Formula, Space group, System, Functional, Remark, Result
aqueous-phase germanium–silicon bond oxidation of Ge(OSiH3)2(SiH3)-SiH3 (a model cluster for SiGe covered by its native oxide) with H2O2 as the oxidant, -, "1 M etchant, +3 explicit H2O, multi-step oxidation", ωB97M-V/C-PCM//B3LYP-D4, this method missed its lab check; ωB97M-V's barriers for Ge and SiGe are far above those from measured etch rates, "Gibbs energy barrier at 25 °C (largest rise from the reactants or any minimum reached first) 89.4 kJ/mol; log10 of the Eyring rate per bond in s⁻¹ (25 °C, 1 mol/L of etchant) -2.9"
ordered Mg0.5Zn0.5O, Pmc21, "interstitial Co atom, ordered alloy, chemical potentials referenced to the elemental phases", r2SCAN with HSE06 band edges, a lower state may be missing; an unsure finite-size correction; not checked against measurements, formation energy with Fermi level in mid gap 2.03 eV; most stable charge with Fermi level in mid gap 2 e
a-GaZnO (Ga:Zn = 1:2), -, "O atom (of a hydroxyl; neighbours Ga at 1.88 Å (which has 4 O), Zn at 1.98 Å (4 O), Zn at 2.24 Å (5 O); H at 1.003 Å; 1.0 Å from the defect) at interstitial H (charge +1; as a hydroxyl; nearest metals Ga at 2.4 Å, Zn at 2.5 Å, Zn at 2.5 Å, Zn at 2.6 Å and Zn at 2.8 Å)", r2SCAN with a full core hole, such values missed their lab check; a learned potential made the glass; includes a lasting rearrangement of the glass, shift of the onset of the O K-edge absorption (relative to the same atom without the defect) 1.94 eV; shift of the centroid of the O K-edge absorption (relative to the same atom without the defect) 0.97 eV
ScAl, Pm-3m, Os replacing Sc, RPBE on r2SCAN geometries, not checked against measurements, solution energy (against bulk Os and bulk Sc) 0.96 eV
zero-bias MIM junction of FE HfO2(001) (Pca2_1) with W(110) on both sides, -, "8 cation planes thick, bcc W strained to fit the film, abrupt single-domain model, polarization counted from cubic fluorite, with 1/2 O removed for each outermost cation at its top interface, at the bottom electrode", LDA on r2SCAN+rVV10 geometries, the same calculation in r2SCAN+rVV10 missed its lab check; includes any change in the interface's bonding, change in the electron barrier on polarization switching (pointing away from the electrode minus toward it) -0.60 eV
diamond-cubic germanium, -, "Bi on a lattice site next to C on a lattice site, net magnetization 0 μB (q = +1), 1 μB (q = 0)", HSE06, "from an extrapolated curve; such barriers missed their lab check, and real ones can be far lower", classical capture barrier from the configuration-coordinate curves (electron capture at charge +1) 0.06 eV; Marcus capture barrier (electron capture at charge +1) 0.01 eV; classical capture barrier from the configuration-coordinate curves (hole capture at charge 0) 0.01 eV; Marcus capture barrier (hole capture at charge 0) 0.04 eV
"Si(100)-(2×1), with one H on each dimer atom", -, "etch step (*Si)2(*SiH)SiBr + Br2(g) → (*Si)2SiBr2 + *SiHBr (Br2 breaking the Si-Si dimer bond), 1.18 nm² cell", r2SCAN+rVV10, -, "change in the cell's outward dipole (at the transition state, from the surface before the step) -0.37 e Å"
bare Ru(0001) surface, -, "band of the antisymmetric Ti-N stretch of N bonded to two C, Ru and Ti (mixed with the skeletal bend at N bonded to two C, Ru and Ti; one mode per cell) at the reacting site after the step Ti(NMe2)4 → Ti(NMe2)3* + NMe2*, in-plane cell area of 1.0 nm²", PBEsol, such values missed their lab check in r2SCAN+rVV10; the product may have lower forms, harmonic wavenumber 523 cm-1